DFT results

* amorphous In-Zn mixed oxide with a molar In-to-Zn ratio of 1:2, Zn atom (bonded to 4 O; 2.28 Å from the defect) at interstitial H (charge -1; as H on metal; nearest metals Zn at 1.6 Å, In at 1.8 Å, Zn at 2.3 Å, Zn at 3.3 Å and In at 3.4 Å): HSE06 on r2SCAN geometries (remark: such values missed their lab check; a learned potential made the glass; usually not the lowest form at this charge) QCC C_Q for Zn-67 -17.5 MHz